DFT results

| compound | space group | case | method | remark | result |
|---|---|---|---|---|---|
| Pb3CdSeTe3 | Cm, #8 | +1% biaxial strain in the (001) plane | DFT-r2SCAN | - | electron effective mass 0.20 m_e |
| Sc4TiMnPt6 | P-3m1, #164 | on the lattice of Sc4TiMnNi6 | BEEF-vdW | - | magnetic moment 0.23 μB/atom |
| Ba2Co3Sb2O2 | I4/mmm, #139 | - | rMS-RPBEl | - | density of states within about 0.2 eV of the Fermi level 0.476 states/eV per atom; spin polarisation near the Fermi level -6.85 % |
| Os4O5 | Cmcm, #63 | - | PET-OMat-S (machine-learned potential) | - | lowest optical phonon at the zone centre (negative if imaginary) -37.38 cm⁻¹ |
| Ti2ZrMoS8 | P2/m, #10 | - | PBEsol+DMFT | - | largest lasting moment of a d shell in the paramagnet 0.767 μB; largest instantaneous moment of a d shell 1.945 μB; mass enhancement of the quasiparticles 1.553 |
| ZrV2Se4Te2 | P3m1, #156 | no spin | DFT (LDA) | - | density of states within about 0.4 eV of the Fermi level 0.764 states/eV per atom |
| HfTiS3Se | Cm | - | PET-MAD-S 1.6 (machine-learned potential) | doubtful: it includes the strain energy of another functional's geometry | formation energy -1.60 eV/atom |
| MoVPt2Se8 | P2, #3 | - | rev-vdW-DF2 | - | density of states within about 0.4 eV of the Fermi level 0.416 states/eV per atom; spin polarisation near the Fermi level -8.19 %; largest spin moment on one atom 0.614 μB |